InAl2B2As5 in P1, neutral V_B (site 2 of 2), pure-element reservoirs, 30-atom supercell | r2SCAN+D4 | formation energy: 0.83 eV
Ag2PbMnCl6 in R-3 | HISS | elastic constant C44: 10.49 GPa | largest spin moment on one atom: 4.664 μB | Poisson's ratio (Hill average): 0.373 | longitudinal speed of sound in a polycrystal: 3.286 km/s | transverse speed of sound in a polycrystal: 1.480 km/s | elastic Debye temperature: 166.8 K
Ba3SrRh2H10 in Pmm2 | PBEsol | electron effective mass: 0.73 electron masses
CaSn2Bi2 in Cmcm, (001) facet, thickness t = 9.2 Å | r2SCAN (remark: doubtful: it includes the strain energy of another functional's geometry) | surface energy: 0.42 J/m²
LaZrPd2Sb2, film, in (11-20) orientation,, slab thickness of about 9 Å, indexed in the ordered cell, La atoms nearest the surface replaced with Gd | HSE06 | density of states within about 0.2 eV of the Fermi level: 0.193 states/eV per atom | spin polarisation near the Fermi level: 85.90 % | largest spin moment on one atom: 7.232 μB
Ge3O4 in Pbam, (010) facet, thickness t = 16.7 Å | PBEsol | electron affinity: 4.12 eV
Rb3ClBr2 in P-3m1 | PBEsol | calculated band gap: 4.32 eV
Ga3AlB4N8 in P3m1, Si_B (site 2 of 4), x_Si = 8.33% | TASK (remark: doubtful) | net spin moment of the cell: 0.363 μB | largest spin moment on one atom: 0.041 μB
HfZr2TiN2 in Amm2, (010) facet, thickness t = 15.2 Å | r2SCAN | density of states within about 0.2 eV of the Fermi level: 0.667 states/eV per atom
BaMgS2, film, in (001) orientation,, around 9 Å in thickness, indices relative to the ordered structure's axes | PBEsol | electron affinity: 2.36 eV
Sr2Ca4La in P3m1, (11-20) facet, thickness t = 5.8 Å | HSE06 (remark: doubtful) | density of states within about 0.2 eV of the Fermi level: 1.181 states/eV per atom
Rb2KAt3 in P-3m1, neutral V_At (next to 3 K and 3 Rb), pure-element reservoirs, 24-atom supercell | r2SCAN+D3(BJ) (remark: doubtful: it includes the strain energy of another functional's geometry) | formation energy: 3.87 eV
Co7CuAg2 in Amm2 | PET-OMat-S (machine-learned potential) | volume: 12.6 Å³ per atom
Ba5Ta4O15 in P-3m1, Si substituting for O (site 3 of 3), 1 in 15 | PBEsol (remark: doubtful: the moment doesn't fit the electron count, so bands are partly filled on this k-mesh) | net spin moment of the cell: 0.875 μB | largest spin moment on one atom: 0.309 μB
BaIrNiZn in R3m, Au_Zn, sublattice concentration 1/8 | r2SCAN+rVV10 | substitution energy: 0.29 eV
bromellite (BeO), Si_Be, sublattice concentration 1/24 | GW (G0W0@PBEsol) | calculated gap between filled and empty levels: 5.270 eV